Task: estimate the HSE result for an added F atom (bonded to 2 Al at 1.90 to 2.10 Å and 1 Ga at 1.98 Å; 0.8 Å into the amorphous Al2O3 from the interface at the Ga face (0001) of Al0.25Ga0.75N) at an O vacancy with added F (charge +1; 0.8 Å into the amorphous Al2O3 from the interface at the Ga face (0001) of Al0.25Ga0.75N) in a stack of Al2O3 layer on the (0001) surface of Al0.25Ga0.75N (remark: one small model of the interface; the glass has partly ordered).
Answer: fluorine partial atomic charge (IAO scheme, ground state) -0.44 e